compound	space group	case	theory	remark	result
monoclinic HfO2	P21/c	Si on Hf's site next to W on Hf's site, charge -1, spin 1/2, about C1 symmetry, nucleus: O with 1 Si at 1.70 Å and 2 Hf at 2.13 Å, 5.72 Å from the atom with the most spin	HSE06	may be spin-contaminated	a_iso(¹⁷O) 32.1 MHz; ¹⁷O dipolar hyperfine coupling T (A∥ = a_iso + 2T) 7.75 MHz; nuclear quadrupole coupling constant of ¹⁷O 2.65 MHz; quadrupole asymmetry parameter 0.78; Voronoi spin population of the atom -0.046 electrons; s contribution to the site's PAW-sphere spin magnetisation -0.004 electrons
α-aluminum oxide	-	Rh-on-Al substitution (Rh_Al), charge -2, spin 1, about C3 symmetry, nucleus: O with 3 Al at 1.78 to 1.91 Å and 1 Rh at 2.27 Å, 2.27 Å from the atom with the most spin, mean of 3 alike	DD-PBE0 on HSE06 geometries	-	a_iso(¹⁷O) -31.5 MHz; ¹⁷O dipolar hyperfine coupling T (A∥ = a_iso + 2T) -5.39 MHz; nuclear quadrupole coupling constant of ¹⁷O 2.53 MHz; Voronoi spin population of the atom 0.061 electrons